Calculated properties

r2SCAN with spin–orbit coupling predicts that LaRhIn2 (Cmcm) (r2SCAN structure, axes a < c < b) has a ballistic conductance per unit area across the (111) plane of 0.363 ×10¹⁵ S/m². LAK gives niobium gallium carbide MAX phase (P6₃/mmc) (r2SCAN structure) a ballistic conductance per unit area across the (0001) plane of 0.338 ×10¹⁵ S/m², a ballistic conductance per unit area across the (101̄0) plane of 0.644 ×10¹⁵ S/m², a ballistic conductance per unit area across the (112̄0) plane of 0.645 ×10¹⁵ S/m² and a ballistic conductance per unit area across the (101̄1) plane of 0.638 ×10¹⁵ S/m². hybrid DFT (HSE06) gives B2 RhIn (r2SCAN structure) (remark: the lattice has imaginary phonons at 295 K in one or more functionals) a ballistic conductance per unit area across the (001) plane of 0.525 ×10¹⁵ S/m², a ballistic conductance per unit area across the (110) plane of 0.464 ×10¹⁵ S/m² and a ballistic conductance per unit area across the (111) plane of 0.476 ×10¹⁵ S/m². LAK predicts that LuPdGa (Pnma) (r2SCAN structure, axes b < a < c) has a ballistic conductance per unit area across the (111) plane of 0.570 ×10¹⁵ S/m². r2SCAN with spin–orbit coupling predicts that orthorhombic Ca₂Pd₂Cd (Immm) (r2SCAN structure, axes a < b < c) has a ballistic conductance per unit area across the (001) plane of 0.398 ×10¹⁵ S/m², a ballistic conductance per unit area across the (100) plane of 0.604 ×10¹⁵ S/m², a ballistic conductance per unit area across the (010) plane of 0.507 ×10¹⁵ S/m², a ballistic conductance per unit area across the (110) plane of 0.586 ×10¹⁵ S/m², a ballistic conductance per unit area across the (101) plane of 0.601 ×10¹⁵ S/m² and a ballistic conductance per unit area across the (011) plane of 0.490 ×10¹⁵ S/m². DFT-PBEsol gives orthorhombic Al₂NiSc (Cmcm) (remark: not checked against measurements) a ballistic conductance per unit area across the (111) plane of 0.528 ×10¹⁵ S/m² and an average Sharvin conductance per unit area over all plane orientations of 0.477 ×10¹⁵ S/m². LAK gives hexagonal SrAg₅ (P6/mmm) (remark: not checked against measurements) a ballistic conductance per unit area across the (0001) plane of 0.787 ×10¹⁵ S/m², a ballistic conductance per unit area across the (101̄0) plane of 0.547 ×10¹⁵ S/m², a ballistic conductance per unit area across the (112̄0) plane of 0.561 ×10¹⁵ S/m², a ballistic conductance per unit area across the (101̄1) plane of 0.724 ×10¹⁵ S/m² and an average Sharvin conductance per unit area over all plane orientations of 0.654 ×10¹⁵ S/m². LAK predicts that cubic Cd₃In (Pm3̄m) (remark: not checked against measurements; the lattice has imaginary phonons at 295 K in one or more functionals) has a ballistic conductance per unit area across the (001) plane of 0.899 ×10¹⁵ S/m², a ballistic conductance per unit area across the (110) plane of 0.893 ×10¹⁵ S/m², a ballistic conductance per unit area across the (111) plane of 0.875 ×10¹⁵ S/m² and an average Sharvin conductance per unit area over all plane orientations of 0.889 ×10¹⁵ S/m².